First-principles data

1. H-covered Si(001)-2×1, reaction Ge2H6(g) + H* → GeH3* + GeH4(g) (exchange with a surface group; the molecule's Ge atom gives one of its own H atoms to the leaving group, and takes the surface's) at a surface Si atom, 2.36 nm² cell: HSE06-D3(BJ)//r2SCAN+rVV10 (remark: not checked against measurements) adsorption energy before reaction (negative if bound) -0.54 eV, reaction energy from separated reactants to separated products -0.26 eV, reaction energy excluding product desorption (separated reactants to adsorbed products) -0.49 eV, desorption energy of the volatile product 0.23 eV
2. α-cristobalite SiO2(101) with single silanols (one OH per surface Si) at 4.9 per nm², reaction O-Si(nPr)(OMe)2* + H → O-Si(nPr)(OMe)* + MeOH (ligand's removal by a hydrogen atom; following O-H* + Si(nPr)(OMe)3 → O-Si(nPr)(OMe)2* + MeOH; the grafted Si is bonded to one O of the surface), surface cell area 1.63 nm²: ωB97M-V//r2SCAN+rVV10 with a CCSD(T) cluster correction (remark: not checked against measurements) adsorption energy before reaction (negative if bound) 0.01 eV, reaction energy from separated reactants to separated products 1.02 eV, reaction energy excluding product desorption (separated reactants to adsorbed products) 0.66 eV, desorption energy of the volatile product 0.35 eV